{"compound": "amorphous Si40Sb22Te38", "method": "r²SCAN with HSE06's shift", "remark": "a learned potential made the glass", "index of refraction at 1550 nm": 3.955}
{"compound": "melt-quenched amorphous Ge5As22Se51S22 (at.%)", "method": "r²SCAN with HSE06's shift", "remark": "a learned potential made the glass", "index of refraction at 1550 nm": 2.546}
{"compound": "melt-quenched amorphous Si13Te87 (at.%)", "method": "r²SCAN with HSE06's shift", "remark": "a learned potential made the glass", "index of refraction at 1550 nm": 4.371}
{"compound": "melt-quenched amorphous Ge40Se39S21 (at.%)", "method": "r²SCAN with HSE06's shift", "remark": "a learned potential made the glass", "index of refraction at 1550 nm": 2.729}
{"compound": "melt-quenched amorphous Ge14Sb53Se33 (at.%)", "method": "r²SCAN with HSE06's shift", "remark": "a learned potential made the glass", "index of refraction at 1550 nm": 4.739}
{"compound": "melt-quenched amorphous Ge49As11Te9Se31 (at.%)", "method": "r²SCAN with HSE06's shift", "remark": "a learned potential made the glass", "index of refraction at 1550 nm": 4.058}
{"compound": "amorphous Si21As13Se66", "method": "r²SCAN with HSE06's shift", "remark": "a learned potential made the glass", "index of refraction at 1550 nm": 2.293}
{"compound": "amorphous As25Ge7Sb6Te62", "method": "r²SCAN with HSE06's shift", "remark": "a learned potential made the glass", "index of refraction at 1550 nm": 4.653}
{"compound": "melt-quenched amorphous Si38As29Se33 (at.%)", "method": "r²SCAN with HSE06's shift", "remark": "a learned potential made the glass", "index of refraction at 1550 nm": 2.779}
{"compound": "melt-quenched amorphous As32Se5S63 (at.%)", "method": "r²SCAN with HSE06's shift", "remark": "a learned potential made the glass", "index of refraction at 1550 nm": 2.418}
{"compound": "melt-quenched amorphous Ga12Ge24Se64 (at.%)", "method": "r²SCAN with HSE06's shift", "remark": "a learned potential made the glass", "index of refraction at 1550 nm": 2.507}
{"compound": "melt-quenched amorphous Ge21Te39Se40 (at.%)", "method": "r²SCAN with HSE06's shift", "remark": "a learned potential made the glass", "index of refraction at 1550 nm": 3.299}
{"compound": "amorphous Ag13Te87", "method": "r²SCAN with HSE06's shift", "remark": "a learned potential made the glass", "index of refraction at 1550 nm": 5.465}
{"compound": "amorphous Ge20Te65S15", "method": "r²SCAN with HSE06's shift", "remark": "a learned potential made the glass", "index of refraction at 1550 nm": 3.936}
{"compound": "melt-quenched amorphous Ge34As28Te38 (at.%)", "method": "r²SCAN with HSE06's shift", "remark": "a learned potential made the glass", "index of refraction at 1550 nm": 4.276}
{"compound": "melt-quenched amorphous Ge39Sb31Te30 (at.%)", "method": "r²SCAN with HSE06's shift", "remark": "a learned potential made the glass", "index of refraction at 1550 nm": 5.296}